DFT results

Crystal & Symmetry & Theory & Result \\
\hline
Ge3 Te5 Y8 & R-3m, #166 & r2SCAN+rVV10 & ρλ along the worst axis 32.0 ×10⁻¹⁶ Ω m² \\
Cr3 Ni1 O12 Y4 & P-1, #2 & r2SCAN+U & hole effective mass at 4° from the normal to the ab plane 2.3 m₀; effective hole mass along a direction 11 degrees from the crystallographic b axis 5.2 m₀; effective hole mass along a direction tilted 10° from the normal to the b–c plane 16 m₀ \\
LaSc2Pd9 & P4/mmm & r2SCAN & interband ε2 at 3 eV 16; interband ε2 at 5 eV 9.0 \\
Co2 Ni1 Ti2 & Cmcm, #63 & r2SCAN + SOC & spin-only saturation magnetization μ₀M_s 0.06 T \\
Co2 Hf2 Y1 & I4/mmm, #139 & r2SCAN & volume-normalized absorption cross section of a small nanosphere in water (400–700 nm) 13 μm²/μm³; volume-normalized absorption cross section of a small nanosphere in water (700–1350 nm) 5.1 μm²/μm³ \\
Ag2 Al9 Sr3 & Immm, #71 & r2SCAN & interband ε2 at 3 eV 16; interband ε2 at 5 eV 3.9 \\
ordered NiSb0.5As1.5 & Pm, #6 & r2SCAN & mean net atomic charge of Ni from Bader analysis -0.01 e; mean net atomic charge of Sb from Bader analysis 0.41 e; mean net atomic charge of As from Bader analysis -0.13 e \\
Cu1 Ga1 O4 Rh1 & Imma, #74 & HSE06 & maximum absolute site-projected moment within Cu spheres 0.75 μ_B \\